| Formula | Symmetry | Case | Method | Remark | Result |
|---|---|---|---|---|---|
| zinc-blende gallium antimonide | F-43m, #216 | vanadium replacing Ga | DD-RSH-CAM | an unsure finite-size correction; this method missed its lab check on levels | zero phonon line (electron capture at charge 0) 0.55 eV |
| an antiparallel bilayer of CdI2-type ZnBr2 on SnS2 in AbC AcB stacking | - | sites lettered from the bottom, anions in capitals, strained to a common lattice | rev-vdW-DF2 | not checked against measurements | valence band maximum relative to the vacuum above -6.854 eV; conduction band minimum relative to the vacuum above -5.343 eV |